Computed values

rhombohedral CaMgS$_{2}$ in R$\bar{3}$m by r2SCAN => average volume per atom 20 Å³/atom
MgZnIn2 in R-3m by r2SCAN => average volume per atom 22 Å³/atom
triclinic Tl$_{6}$OsF$_{12}$ in P$\bar{1}$ by r2SCAN => average volume per atom 20 Å³/atom
monoclinic C$_{12}$H$_{7}$FeNO$_{3}$S$_{3}$ in P2$_{1}$ by r2SCAN+rVV10 => average volume per atom 13 Å³/atom
ZrTiIr2As2 in Pm by r2SCAN => average volume per atom 18 Å³/atom
cubic HfAgAuZn in F$\bar{4}$3m by r2SCAN => average volume per atom 17 Å³/atom
tetragonal ZrTaGa in P4/nmm by r2SCAN => average volume per atom 19 Å³/atom
orthorhombic Mn$_{2}$Rh$_{3}$In in Cmmm by r2SCAN => average volume per atom 15 Å³/atom
monoclinic Ce$_{2}$EuSi$_{2}$S$_{8}$ in Cc by r2SCAN => average volume per atom 24 Å³/atom
cubic Ca$_{4}$Mg$_{4}$Ru$_{3}$H$_{22}$ in P$\bar{4}$3m by r2SCAN => average volume per atom 10 Å³/atom
cubic Fr$_{2}$CuAmCl$_{6}$ in Fm$\bar{3}$m by r2SCAN+rVV10 => average volume per atom 29 Å³/atom
monoclinic Co$_{4}$NiIr$_{3}$ in C2/m by r2SCAN => average volume per atom 12 Å³/atom
triclinic C$_{12}$H$_{11}$CdN$_{5}$O$_{6}$ in P$\bar{1}$ by r2SCAN+rVV10 => average volume per atom 10 Å³/atom
Sr2MgPt4In3 in P-4m2 by r2SCAN => average volume per atom 23 Å³/atom
tetragonal ThAsS in P4/nmm by r2SCAN => average volume per atom 23 Å³/atom
Mn3Fe in P4/mmm by r2SCAN => average volume per atom 13 Å³/atom